Calculated properties

Within DFT (PBEsol), the band of the torsion of OH bonded to Si (one mode per cell) at the reacting site before the step O-H* + SiMe3(OEt) → O-SiMe2(OEt)* + CH4 on amorphous SiO2 with 4.1 OH per nm² (1.5 nm² cell) (remark: not checked against measurements; one small patch, and a learned potential made the glass; less sure, as it couples to atoms that were held; rough, from few k-points) is found to have an integrated IR absorption intensity per cell, summed over both in-plane polarisations of 6.9 km/mol.
Within r2SCAN+rVV10, the band of the symmetric Cu-N stretch of N bonded to two C and two Cu (mixed with the motion of the slab's own bonds; one mode per cell) at the reacting site after the step SiMe3(NMe2) → SiMe3* + NMe2* on bare Cu(110) (1.1 nm² cell) (remark: not checked against measurements; the product may have lower forms) is found to have an infrared intensity per cell for polarization perpendicular to the surface of 0.6 km/mol.
The band of the bend of OH bonded to Ga (one mode per cell) at the reacting site after the step O-SiH3* + H2O → O-SiH2(OH)* + H2 (earlier: SiH3(NiPr2) binds at O-H and loses NiPr2 as HNiPr2) on a-InGaZnO4 surface at a coverage of 6.9 OH/nm² (in-plane cell area of 1.2 nm²) was studied in rev-vdW-DF2 (remark: not checked against measurements; one small patch, and a learned potential made the glass; the product may have lower forms), where its infrared intensity per cell for polarization perpendicular to the surface equals 8.7 km/mol.
Within r2SCAN+rVV10, the band of the bend of OH bonded to Ge (one mode per cell) at the reacting site after the step H2O(g) → OH* + H* (at neighbouring atoms of two dimers in one row (bare Ge and bare Ge)) on adsorbate-free Si(001)-(2x1) (in-plane cell area of 2.4 nm²) (remark: not checked against measurements; the product may have lower forms) is found to have an infrared intensity per cell for polarization perpendicular to the surface of 33 km/mol.
The band of the C-H stretch of CH bonded to two C and Ru (8 modes per cell) at the reacting site after the step RuCp2 → C10H9Ru* + H* (RuCp2 dissociates at a C-H bond of a ring) on Ru(0001) with 0.25 ML of O in hcp hollows, (2×2) (in-plane cell area of 1.0 nm²) was studied in rev-vdW-DF2 (remark: not checked against measurements; the product may have lower forms), where its infrared intensity per cell for polarization perpendicular to the surface equals 5.4 km/mol.
Within r2SCAN+rVV10, the band of the Al-O stretch of OH bonded to two Al (3 modes per cell) at the reacting site after the step O-H* + HfCl4 → O-HfCl3* + HCl on α-Al2O3(0001) (hydroxylated, bridging OH: 15.3 nm⁻²) (in-plane cell area of 1.4 nm²) (remark: not checked against measurements; the product may have lower forms; less sure, as it couples to atoms that were held) is found to have an infrared intensity per cell for polarization perpendicular to the surface of 15 km/mol.
The band of the bend of OH bonded to Hf and In (the lower in wavenumber of 2 such; one mode per cell) at the reacting site after the step O-H* + InMe3 → O-InMe2* + CH4 on HfO2(-111) (monoclinic, hydroxylated, terminal OH 2.3/nm², bridging OH 2.3/nm²) (in-plane cell area of 1.3 nm²) was studied in DFT (PBEsol) (remark: not checked against measurements; another conformer than in r2SCAN+rVV10; noisy force constants; the product may have lower forms), where its infrared intensity per cell for polarization perpendicular to the surface equals 38 km/mol.
The band of the C-H stretch of CH bonded to two C (2 modes per cell) at the reacting site after the step aniline → NHPh* + H* (aniline dissociates at a bond to H) on uncovered (0001) face of cobalt (in-plane cell area of 0.8 nm²) was studied in DFT (PBEsol) (remark: not checked against measurements; the product may have lower forms), where its infrared intensity per cell for polarization perpendicular to the surface equals 0.0 km/mol.
The band of the rock of NH2 bonded to Si (3 modes per cell) at the reacting site before the step N-H* + Ru(EtCp)(dmpd) → N-Ru(EtCp)* + Hdmpd (dmpd = 2,4-dimethylpentadienyl) on β-Si3N4(0001) with 6.0 NH2/nm² and 6.0 NH/nm² (in-plane cell area of 1.5 nm²) was studied in DFT (PBEsol) (remark: not checked against measurements), where its infrared intensity per cell for polarization perpendicular to the surface equals 3.4 km/mol.
The band of the antisymmetric Mo-O stretch of O bonded to Mo (one mode per cell) at the reacting site after the step O-H* + MoO2Cl2 → O-MoO2Cl* + HCl on Si0.5Ge0.5(100) surface with OH on the dimer Si and H on the dimer Ge, in a zigzag pattern along each row (in-plane cell area of 1.2 nm²) was studied in r2SCAN+rVV10 (remark: not checked against measurements; one random arrangement of the alloy; the product may have lower forms), where its infrared intensity per cell for polarization perpendicular to the surface equals 0.8 km/mol.
The band of the scissor of CH2 bonded to C and Zn (one mode per cell) at the reacting site before the step ZnEt* → Zn* + Et* (earlier: ZnEt2 dissociates at its bond to Et) on uncovered (111) face of iridium (in-plane cell area of 1.0 nm²) was studied in rev-vdW-DF2 (remark: not checked against measurements), where its infrared intensity per cell for polarization perpendicular to the surface equals 0.8 km/mol.
Within DFT (PBEsol), the band of the skeletal bend at CH bonded to two C and three Mo (the highest in wavenumber of 5 such; one mode per cell) at the reacting site after the step Pt(MeCp)Me3 → Pt(MeCp)Me2* + Me* on uncovered (110) face of molybdenum (in-plane cell area of 1.1 nm²) (remark: not checked against measurements; other bonds also changed, which the equation doesn't show; the product may have lower forms) is found to have an infrared intensity per cell for polarization perpendicular to the surface of 0.9 km/mol.
Within DFT (PBEsol), the band of the rock of SH2 bonded to Zn (mixed with the wag of SH2 bonded to Zn; the higher in wavenumber of 2 such; one mode per cell) at the reacting site before the step S-H* + HfCl4 → S-HfCl3* + HCl on one-third dissociated H2S monolayer on zinc-blende ZnS(110) (one molecule per surface Zn, fragments SH and H) (in-plane cell area of 1.2 nm²) (remark: not checked against measurements) is found to have an infrared intensity per cell for polarization perpendicular to the surface of 0.1 km/mol.
Within DFT (PBEsol), the band of the rock of CH3 bonded to N (mixed with the antisymmetric deformation of CH3 bonded to N; the highest in wavenumber of 3 such; 4 modes per cell) at the reacting site after the step Hf(NMe2)4 → Hf(NMe2)3* + NMe2* on bare GaN(10-10) surface with no adsorbates (in-plane cell area of 1.0 nm²) (remark: not checked against measurements; the product may have lower forms) is found to have an infrared intensity per cell for polarization perpendicular to the surface of 28 km/mol.
The band of the rock of CH3 bonded to N (mixed with the antisymmetric N-C stretch of CH3 bonded to N; the lower in wavenumber of 2 such; 12 modes per cell) at the reacting site after the step Hf(NMe2)4 → Hf(NMe2)3* + NMe2* on bare AlN(10-10) surface with no adsorbates (in-plane cell area of 0.9 nm²) was studied in rev-vdW-DF2 (remark: not checked against measurements; the product may have lower forms), where its infrared intensity per cell for polarization perpendicular to the surface equals 4.2 km/mol.